Within r2SCAN, CuScCr4S8 in #216 is found to have an average volume per atom of 18.4 Å3/atom.